carbon (No. 166)
functional: r2SCAN+rVV10
mean Bader basin volume (C): 9.0 Å³

Ca5Zn4Ga (No. 123)
functional: r²SCAN
mean Bader basin volume (Ca): 15.3 Å³
mean Bader basin volume (Zn): 33.2 Å³
mean Bader basin volume (Ga): 34.5 Å³

Fe3NiSb12 (R-3)
functional: r²SCAN
mean Bader basin volume (Fe): 13.5 Å³
mean Bader basin volume (Ni): 14.3 Å³
mean Bader basin volume (Sb): 27.1 Å³

Fe2VO3(PO4) (No. 8)
functional: r2SCAN+U
mean Bader basin volume (Fe): 10.2 Å³
mean Bader basin volume (V): 7.0 Å³
mean Bader basin volume (P): 2.7 Å³
mean Bader basin volume (O): 13.9 Å³

Ti2Se3 (No. 163)
functional: r²SCAN
mean Bader basin volume (Ti): 10.2 Å³
mean Bader basin volume (Se): 27.4 Å³

NbV6W5 (No. 71)
functional: r²SCAN
mean Bader basin volume (Nb): 15.7 Å³
mean Bader basin volume (V): 10.5 Å³
mean Bader basin volume (W): 19.3 Å³

SrMg2Cu2 (No. 139)
functional: r²SCAN
mean Bader basin volume (Sr): 20.4 Å³
mean Bader basin volume (Mg): 9.9 Å³
mean Bader basin volume (Cu): 35.0 Å³

MgRhGe2 (No. 63)
functional: r²SCAN
mean Bader basin volume (Mg): 6.2 Å³
mean Bader basin volume (Rh): 21.7 Å³
mean Bader basin volume (Ge): 19.1 Å³

NaHP2O6 (No. 15)
functional: r²SCAN
mean Bader basin volume (Na): 9.3 Å³
mean Bader basin volume (H): 1.1 Å³
mean Bader basin volume (P): 3.0 Å³
mean Bader basin volume (O): 18.1 Å³

LaRuP (No. 198)
functional: r²SCAN
mean Bader basin volume (La): 21.9 Å³
mean Bader basin volume (Ru): 21.0 Å³
mean Bader basin volume (P): 19.3 Å³

Mg3Co3Si8 (No. 216)
functional: r²SCAN
mean Bader basin volume (Mg): 6.3 Å³
mean Bader basin volume (Co): 15.1 Å³
mean Bader basin volume (Si): 16.8 Å³

Zr3TiZn2 (Cmmm)
functional: r²SCAN
mean Bader basin volume (Zr): 18.7 Å³
mean Bader basin volume (Ti): 16.4 Å³
mean Bader basin volume (Zn): 21.4 Å³